First-principles data

[r2SCAN+D3(BJ)] rhombohedral O3V2(11-20) surface, 4.8 Å thick layer: magnetization M = 0.80 μB per atom
[HSE06] Al4Co2NbRu3(110) surface in P4mm, 8.5 Å thick layer (remark: doubtful: it includes the strain energy of another functional's geometry): surface energy γ = 2.33 J m-2
[r2SCAN+D3(BJ)] PbTe2Zn in P3m1, 2D slab, 1-layer-thick film (remark: doubtful): m_e* = 0.14 m₀
[HSE06] As4Zr7 in P-1: average DOS within approximately ±0.4 eV of the Fermi level = 0.495 states/eV per atom